Crystal; Space group; Theory; Result
tetragonal AuAs; #129; rVV10; theoretical band gap 0.00 eV
cubic ZrOsIrAl; #216; PET-OMAD-S+D3(BJ) (machine-learned potential); "arithmetic mean of the Voigt and Reuss shear moduli 114.2 GPa; polycrystalline Young's modulus (Hill) 294.9 GPa; elastic stiffness c11 368.6 GPa; elastic stiffness c12 168.7 GPa; elastic stiffness c44 124.9 GPa; Poisson's ratio (Voigt–Reuss–Hill average) 0.291"